Computed values

r²SCAN+rVV10 predicts that TlBi2O4Br [P4/mmm, #123] has a density of 9.26 g/cm³, an energy above competing phases of -11 meV/atom and a cohesive energy of 3.74 eV/atom.
DFT-PBE predicts that NbFeAs [Pnma, #62] has a density of 8.80 g/cm³, an energy above competing phases of 37 meV/atom, a cohesive energy of 5.44 eV/atom and a states at Fermi level of 0.34 per eV per atom.
DFT-r2SCAN predicts that CoF3 (cobalt trifluoride) [C2/c, #15] has a density of 4.00 g/cm³, an energy above competing phases of -120 meV/atom and a cohesive energy of 4.00 eV/atom. In experiments on CoF3 (R-3c), the cohesive energy is 3.77 eV per atom (heats of formation). In experiments on CoF3 (phase not stated), the density is 3.88 g/cm³ (hexagonal crystals).
r²SCAN+rVV10 predicts that Rb4PdC16Cl6 [Pm, #6] has a density of 2.88 g/cm³, an energy above competing phases of 22 meV/atom, a cohesive energy of 5.90 eV/atom and a states at Fermi level of 0.00 per eV per atom.
r²SCAN+rVV10 gives MnP4 (manganese tetraphosphide) [C2/c, #15] a density of 4.00 g/cm³, an energy above competing phases of 27 meV/atom, a cohesive energy of 3.88 eV/atom and a states at Fermi level of 0.02 per eV per atom. In the lab, MnP4 (monoclinic 8-layer (8L), C2/c) shows a density of 4.082 g/cm³ (298 K, X-ray density).
DFT-r2SCAN gives Mg2SiS4 [Pnma, #62] a density of 2.05 g/cm³, an energy above competing phases of 81 meV/atom and a cohesive energy of 4.09 eV/atom.
r²SCAN+D4 predicts that NH4PBr4 [P-1, #2] has a density of 3.10 g/cm³ and an energy above competing phases of 24 meV/atom.
r²SCAN+rVV10 gives PbReO4Cl [P63/m, #176] a density of 6.43 g/cm³, an energy above competing phases of 61 meV/atom and a cohesive energy of 5.04 eV/atom.